Computed values

Bi$_2$PdRuHf$_2$ in #122, V$_{Bi}$ defect by r2SCAN with HSE06 band edges -> no. of unpaired e⁻ (charge +1) 0.00, no. of unpaired e⁻ (charge 0) 1
Y$_2$BaSi$_2$O$_7$F$_2$ in #2, V$_{O}$ defect, Wyckoff 2i, at 0.29 0.55 0.64 in direct coordinates by r2SCAN with HSE06 band edges (remark: further charges may be stable) -> no. of unpaired e⁻ (charge +2) 0.00, no. of unpaired e⁻ (charge 0) 0.00, no. of unpaired e⁻ (charge -1) 1